a bilayer of GaSe-type GaInS2 (S-Ga-In-S from the bottom) on ZrS2 sliding from AbC AbbA to AbC BccB stacking (stacking listed bottom to top, anions in uppercase, layers strained to a common in-plane lattice constant) was studied in optB86b-vdW (remark: not checked against measurements; this method probably binds layers somewhat too strongly), where its interlayer binding energy (in AbC AbbA stacking) equals 20.65 meV/Å², its sliding barrier (out of AbC AbbA stacking) equals 24.53 meV per unit cell, its sliding barrier per area (out of AbC AbbA stacking) equals 2.082 meV/Å² and its sliding barrier (out of AbC BccB stacking) equals 7.13 meV per unit cell. monolayer GaSe-type AlSe on a polar monolayer of CuInP2Se6 (√3×√3 on 1×1 cells, rotated by 30°, the polar layer strained to fit, the polar layer's dipole away from GaSe-type AlSe, which lies on its side without the Cu) was studied in rev-vdW-DF2 (remark: not checked against measurements; sensitive to the choice of valence shells), where its interlayer binding energy equals 16.71 meV/Å² and its interlayer spacing between the facing atomic planes equals 3.240 Å. Within optB86b-vdW, a 5-layer MoS₂ slab in AbA CaC AbA BcB CaC registry (sites labeled bottom to top, uppercase for anions and lowercase for cations) (remark: not checked against measurements; this method probably binds layers somewhat too strongly) is found to have an interlayer binding energy (per interface) of 25.23 meV/Å². Within DFT (LDA), the SnSSe-on-ZrS₂ bilayer, with the SnSSe layer ordered Se-Sn-S upward, going from AbC AbC to AbC BcA stacking by sliding (stacking listed bottom to top, anions in uppercase, layers strained to a common in-plane lattice constant) (remark: not checked against measurements; the LDA lacks long-range dispersion) is found to have an interlayer binding energy (in AbC AbC stacking) of 12.39 meV/Å². Within DFT (LDA), a 6-layer stack of BN in Ab Bc Ca Ab Bc Ab stacking (sites lettered from the bottom, anions in capitals) (remark: not checked against measurements; the LDA lacks long-range dispersion) is found to have an interlayer binding energy (per interface) of 10.27 meV/Å². Within DFT (LDA), a parallel bilayer of GaSe-type InS on ZrSe2 sliding from AbC AbbA to AbC BccB stacking (stacking listed bottom to top, anions in uppercase, layers strained to a common in-plane lattice constant) (remark: not checked against measurements; the LDA lacks long-range dispersion) is found to have an interlayer binding energy (in AbC AbbA stacking) of 11.95 meV/Å². a 3-layer stack of α-In2Se3-type In2S3 (fourfold side down) in AbBcA BaAcB AbBcA stacking (sites labeled bottom to top, uppercase for anions and lowercase for cations) was studied in DFT (LDA) (remark: not checked against measurements; rough, as the gap is nearly or fully closed; the LDA lacks long-range dispersion), where its interlayer binding energy (per interface) equals 11.31 meV/Å². Within r²SCAN+rVV10, the ZrSSe-on-HfSe₂ bilayer, with the ZrSSe layer ordered Se-Zr-S upward, going from AbC AbC to AbC BcA stacking by sliding (stacking listed bottom to top, anions in uppercase, layers strained to a common in-plane lattice constant) (remark: not checked against measurements) is found to have an interlayer binding energy (in AbC AbC stacking) of 17.68 meV/Å², a sliding barrier (out of AbC AbC stacking) of 28.95 meV per unit cell, a sliding barrier per area (out of AbC AbC stacking) of 2.389 meV/Å², a sliding barrier (out of AbC BcA stacking) of 4.35 meV per unit cell and a peak interlayer shear stress (out of AbC AbC stacking) of 457 MPa. a bilayer of α-In2Se3-type In2Te3 (fourfold side down) on α-In2Se3-type In2Te3 (fourfold side up) sliding from AcBbA BaAcB to AcBbA CbBaC stacking (sites labeled bottom to top, uppercase for anions and lowercase for cations) was studied in optB86b-vdW (remark: not checked against measurements; sensitive to the choice of valence shells), where its interlayer binding energy (in AcBbA CbBaC stacking) equals 19.11 meV/Å². Within rev-vdW-DF2, a parallel bilayer of CdI2-type ZnBr2 on ZrS2 sliding from AbC AbC to AbC BcA stacking (sites lettered from the bottom, anions in capitals, strained to a common lattice) (remark: not checked against measurements; sensitive to the choice of valence shells) is found to have an interlayer binding energy (in AbC AbC stacking) of 16.13 meV/Å², a sliding barrier (out of AbC AbC stacking) of 18.15 meV per unit cell, a sliding barrier per area (out of AbC AbC stacking) of 1.539 meV/Å², a sliding barrier (out of AbC BcA stacking) of 5.81 meV per unit cell and a peak interlayer shear stress (out of AbC AbC stacking) of 313 MPa. a stack of MoS2, WS2 and MoS2 (bottom to top) in AbA BcB CaC stacking (sites lettered from the bottom, anions in capitals, strained to a common lattice) was studied in optB86b-vdW (remark: not checked against measurements; this method probably binds layers somewhat too strongly), where its interlayer binding energy (per interface) equals 25.02 meV/Å². Within optB86b-vdW, monolayer WSe2 on a polar monolayer of CuBiP2Se6 (2×2 on 1×1 cells, the polar layer strained to fit, the polar layer's dipole towards WSe2, which lies on its side with the Cu) (remark: not checked against measurements; sensitive to the choice of valence shells) is found to have an interlayer binding energy of 20.99 meV/Å² and an interlayer spacing between the facing atomic planes of 3.310 Å. Within DFT (LDA), a parallel bilayer of CdI2-type CaBr2 sliding from AbC AbC to AbC BcA stacking (sites lettered from the bottom, anions in capitals) (remark: not checked against measurements; the LDA lacks long-range dispersion) is found to have an interlayer binding energy (in AbC BcA stacking) of 6.88 meV/Å². a bilayer of PtSSe (Se-Pt-S from the bottom) on PtSSe (S-Pt-Se from the bottom) sliding from AbC AcB to AbC BaC stacking (sites labeled bottom to top, uppercase for anions and lowercase for cations) was studied in DFT (LDA) (remark: not checked against measurements; the LDA lacks long-range dispersion), where its interlayer binding energy equals 14.64 meV/Å². a bilayer of GaSe-type GaInSe2 (Se-Ga-In-Se from the bottom) on SnSe2 sliding from AbC AbbA to AbC BccB stacking (sites lettered from the bottom, anions in capitals, strained to a common lattice) was studied in r²SCAN+rVV10 (remark: not checked against measurements), where its interlayer binding energy (in AbC AbbA stacking) equals 15.45 meV/Å², its sliding barrier (out of AbC AbbA stacking) equals 18.48 meV per unit cell, its sliding barrier per area (out of AbC AbbA stacking) equals 1.444 meV/Å² and its sliding barrier (out of AbC BccB stacking) equals 16.15 meV per unit cell. Within rev-vdW-DF2, a bilayer of GaSe-type In2SSe (Se-In-In-S from the bottom) on GaSe-type In2SSe (S-In-In-Se from the bottom) sliding from AbbA BaaB to AbbA CbbC stacking (sites labeled bottom to top, uppercase for anions and lowercase for cations) (remark: not checked against measurements; sensitive to the choice of valence shells) is found to have an interlayer binding energy (in AbbA CbbC stacking) of 16.13 meV/Å², a sliding barrier (out of AbbA CbbC stacking) of 19.08 meV per unit cell, a sliding barrier per area (out of AbbA CbbC stacking) of 1.407 meV/Å², a sliding barrier (out of AbbA BaaB stacking) of 15.21 meV per unit cell and a peak interlayer shear stress (out of AbbA CbbC stacking) of 315 MPa. Within optB86b-vdW, WSe₂ stacked AbA BcB CbC BcB AbA, 5 layers thick (sites labeled bottom to top, uppercase for anions and lowercase for cations) (remark: not checked against measurements; sensitive to the choice of valence shells) is found to have an interlayer binding energy (per interface) of 25.13 meV/Å². Within rev-vdW-DF2, a 3-layer stack of MoSi2N4 in AbBcBbA BcCaCcB CbBaBbC stacking (sites lettered from the bottom, anions in capitals) (remark: not checked against measurements; this method probably binds layers somewhat too strongly) is found to have an interlayer binding energy (per interface) of 24.17 meV/Å². Within optB86b-vdW, an antiparallel bilayer of Sb2Te3 sliding from AbCaB CbAcB to AbCaB AcBaC stacking (sites labeled bottom to top, uppercase for anions and lowercase for cations) (remark: not checked against measurements; sensitive to the choice of valence shells) is found to have an interlayer binding energy of 24.62 meV/Å², a sliding barrier of 35.82 meV per unit cell, a sliding barrier per area of 2.272 meV/Å² and a peak interlayer shear stress of 468 MPa. Within rev-vdW-DF2, a bilayer of WSSe (Se-W-S from the bottom) on WSSe (S-W-Se from the bottom) sliding from AbA BcB to AbA CaC stacking (ε_biaxial = +2%, registry given bottom first, anions in caps) (remark: not checked against measurements; sensitive to the choice of valence shells) is found to have an interlayer binding energy of 21.76 meV/Å², a sliding barrier of 15.82 meV per unit cell, a sliding barrier per area of 1.679 meV/Å² and a peak interlayer shear stress of 447 MPa. Within rev-vdW-DF2, monolayer H-MoTe₂ on a polar α-In₂Se₃-type Ga₂Te₃ monolayer (2×2 on √3×√3 cells, rotated by 30°, the polar layer strained to fit, the polar layer's dipole away from H-MoTe2, which lies on its sixfold side) (remark: not checked against measurements; rough, as the gap is nearly or fully closed; sensitive to the choice of valence shells) is found to have an interlayer binding energy of 17.20 meV/Å² and an interlayer spacing between the facing atomic planes of 3.650 Å. Within rev-vdW-DF2, an antiparallel bilayer of CdI2-type ZnBr2 on ZrSe2 sliding from AbC AcB to AbC BaC stacking (sites lettered from the bottom, anions in capitals, strained to a common lattice) (remark: not checked against measurements; sensitive to the choice of valence shells) is found to have an interlayer binding energy (in AbC AcB stacking) of 16.14 meV/Å², a sliding barrier (out of AbC AcB stacking) of 18.52 meV per unit cell, a sliding barrier per area (out of AbC AcB stacking) of 1.514 meV/Å², a sliding barrier (out of AbC BaC stacking) of 7.40 meV per unit cell and a peak interlayer shear stress (out of AbC AcB stacking) of 315 MPa. a GaS/α-In₂Se₃ heterostructure (monolayer on polar monolayer) (GaS (2×2) rotated 30° on the six-coordinate face of the polar monolayer (√3×√3), the latter strained to match and polarized away from the interface) was studied in optB86b-vdW (remark: not checked against measurements; sensitive to the choice of valence shells), where its interlayer binding energy equals 15.81 meV/Å² and its interlayer spacing between the facing atomic planes equals 3.340 Å. Within rev-vdW-DF2, a bilayer of GaSe-type GaInSe2 (Se-In-Ga-Se from the bottom) on ZrSe2 sliding from AbC AbbA to AbC BccB stacking (stacking listed bottom to top, anions in uppercase, layers strained to a common in-plane lattice constant) (remark: not checked against measurements; sensitive to the choice of valence shells) is found to have an interlayer binding energy (in AbC AbbA stacking) of 18.18 meV/Å², a sliding barrier (out of AbC AbbA stacking) of 24.35 meV per unit cell, a sliding barrier per area (out of AbC AbbA stacking) of 1.913 meV/Å², a sliding barrier (out of AbC BccB stacking) of 6.84 meV per unit cell and a peak interlayer shear stress (out of AbC AbbA stacking) of 376 MPa.